Calculated properties

## tantalum monoboride (Pnma, No. 62)
r2SCAN results
elastic Debye temperature: 588.4 K

## C6H18B3Cl6N3Pb3 (R3c, No. 161)
HSE06+D3(BJ) results
lowest optical phonon at the zone centre (negative if imaginary): 28.83 cm⁻¹

## DyCuPb (P42/mmc)
HISS results
remark: doubtful: the cells may be in different spin or electronic states, so their differences needn't come from the stated change
density of states within about 0.4 eV of the Fermi level: 0.489 states/eV per atom
spin polarisation near the Fermi level: 5.33 %
largest spin moment on one atom: 5.097 μB

## SnSi5 (R32, No. 155), cell parameters taken from GeSi5
PBEsol results
bulk modulus: 105 GPa